PBE+D3(BJ) predicts that a sheet of Zn$_2$PI (space group R3m, rhombohedral) (3-layer-thick film) has a hole effective mass (harmonic mean over directions) of 0.180 mₑ. PBE gives corundum-type indium oxide (0001) (space group R$\bar{3}$c, rhombohedral) (9.7-Å-thick slab) (remark: doubtful: it includes the strain energy of another functional's geometry) a γ$_{surf}$ of 1.12 J m-2. PET-MAD-S 1.6 (machine-learned potential) gives TaNb$_2$N$_3$ (space group R32, rhombohedral) a formation energy from the elements of -1.37 eV/atom. PBEsol gives Al$_6$As$_2$PSb$_3$ (010) (space group Cm, monoclinic) (18.7-Å-thick slab) an avg. NN distance r$_{NN}$ of 2.477 Å, a distance between the top and bottom atomic planes of the slab of 17.64 Å and a shortest interatomic distance of 2.382 Å. r2SCAN+rVV10 predicts that Te at the Se position (Te$_{Se}$) (site 3 of 5) in Cd$_6$SSe$_5$ (space group P3m1, trigonal) (1 of 15 replaced) (remark: doubtful: it includes the strain energy of another functional's geometry) has a substitution energy of 0.53 eV. r2SCAN+D3(BJ)-ATM predicts that N at the O position (N$_{O}$) (5-fold site) in SRO (space group Imma, orthorhombic) (1 of 18 replaced) has a DOS within ~0.4 eV of E$_F$ of 0.293 states/eV per atom, a spin polarization around the Fermi energy of -74.58 %, a total magnetic moment per cell of 9 μB and a maximum local spin moment of 1.151 μB. revPBE gives hexagonal lanthanum oxide (0001) (12.4-Å-thick slab) an EA of 1.18 eV. In the lab, La2O3 (P-3m1) shows an electron affinity of 1.9 eV. rev-vdW-DF2 predicts that the (110) surface of MnNiAl2 (space group P4/mmm) (7.8 Å film) has a magnetic moment of 0.62 μB/atom. PBE gives IrPd$_3$ (space group Pm$\bar{3}$m, cubic) a B$_0$ of 211 GPa. HSE06@PBE gives aluminum nitride (110) (space group F$\bar{4}$3m, cubic) (10.8-Å-thick slab) a VBM depth below vacuum of 6.47 eV. In the lab, AlN (P63mc) shows an ionisation energy of 9.5 eV (air-exposed epitaxial film, unchanged after sputter and anneal, synchrotron ARUPS). PBE0@PBE gives Au at the Mg position (Au$_{Mg}$) (site 3 of 3) in ordered Mg$_{0.875}$Zn$_{0.125}$O (space group Cmmm, orthorhombic) (7.14% Au-doped) a calculated energy gap between occupied and unoccupied states of 2.765 eV, a total magnetic moment per cell of 1 μB and a maximum local spin moment of 0.494 μB. PET-OMAD-S (machine-learned potential) gives GaSbP6 (space group R3m) a formation energy from the elements of -0.02 eV/atom.